DFT results

With DFT-r2SCAN, we obtain for hexagonal MnPdAs in No. 189 a Mn atomic magnetic moment μ(Mn) of 4.12 Bohr magnetons.
With r²SCAN+rVV10, we obtain for TlZnPuTe3 in Cmcm a Pu atomic magnetic moment μ(Pu) of 4.97 Bohr magnetons.
With DFT-r2SCAN, we obtain for monoclinic Ca₂MnIr₂ in No. 15 an Ir atomic magnetic moment μ(Ir) of 0.12 Bohr magnetons.
With r²SCAN+rVV10, we obtain for K3PaPu2S6 in C2/m a Pa atomic magnetic moment μ(Pa) of 1.02 Bohr magnetons and a Pu atomic magnetic moment μ(Pu) of 4.98 Bohr magnetons.
With DFT-r2SCAN, we obtain for cubic CuCr₄GeS₈ in No. 216 a Cu atomic magnetic moment μ(Cu) of -0.06 Bohr magnetons, a Cr atomic magnetic moment μ(Cr) of 2.70 Bohr magnetons and a Ge atomic magnetic moment μ(Ge) of -0.08 Bohr magnetons.
Calculations on tetragonal FePd₁₂Bi₃ in No. 123 with DFT-r2SCAN yield a Fe atomic magnetic moment μ(Fe) of 3.59 Bohr magnetons.
With DFT-r2SCAN, we obtain for LaMgGe in P4/nmm a La atomic magnetic moment μ(La) of 0.31 Bohr magnetons and a Ge atomic magnetic moment μ(Ge) of -0.04 Bohr magnetons.
Calculations on MnPd15Sn4 in P4/mmm with DFT-r2SCAN yield a Mn atomic magnetic moment μ(Mn) of 4.21 Bohr magnetons.
With r²SCAN+U, we obtain for triclinic Cu₂FeV₃(PO₄)₆ in No. 1 a Fe atomic magnetic moment μ(Fe) of 4.02 Bohr magnetons.
With DFT-r2SCAN, we obtain for orthorhombic Y₅ScMg₆ in No. 65 a Sc atomic magnetic moment μ(Sc) of 0.24 Bohr magnetons.
Calculations on triclinic C₁₀H₁₁Br₂CuNO₅S in No. 2 with r²SCAN+rVV10 yield a N atomic magnetic moment μ(N) of 0.06 Bohr magnetons and a Cu atomic magnetic moment μ(Cu) of 0.66 Bohr magnetons.
Calculations on trigonal TlCu(SO₄)₂ in No. 147 with DFT-r2SCAN yield a Cu atomic magnetic moment μ(Cu) of 1.04 Bohr magnetons.
With DFT-r2SCAN, we obtain for rhombohedral Tl₃Rh₃NpS₈ in No. 166 a Np atomic magnetic moment μ(Np) of 2.82 Bohr magnetons.
With r²SCAN+U+rVV10, we obtain for MnCl4 in P2/c a Mn atomic magnetic moment μ(Mn) of 3.06 Bohr magnetons.
Calculations on Ca2PaPuO8 in Cmmm with DFT-r2SCAN yield a Pu atomic magnetic moment μ(Pu) of 1.09 Bohr magnetons.
Calculations on hexagonal ZrNb₃S₆ in No. 182 with DFT-r2SCAN yield a Zr atomic magnetic moment μ(Zr) of 0.44 Bohr magnetons.